Ge(100)-(2×1) with SH-Ge-Ge-H dimers, all oriented the same way along the row, reaction S-H* + MoO2Cl2 → S-MoO2Cl* + HCl (first ligand exchange), A = 1.28 nm² per surface cell / rev-vdW-DF2//r2SCAN+rVV10 (remark: r2SCAN+rVV10 missed its lab check on barriers) / energy barrier measured from the adsorbed state: 0.64 eV / E$_{TS}$ − E(separated reactants): 0.12 eV / reverse reaction barrier relative to the adsorbed product state: 0.20 eV / energetic span δE, max(E$_j$ − E$_i$) with state j after state i, desorption included: 0.64 eV
2H-WSe$_2$, magnesium dopant on a tungsten site / hybrid DFT (HSE06) / zero-phonon line for hole capture in charge state -2: 1.12 eV / Franck–Condon relaxation energy on hole trapping by the -2 charge state: 0.03 eV / emission peak energy for radiative hole capture in charge state -2: 1.09 eV / PL band width W(300 K) for hole capture by the -2 state: 0.09 eV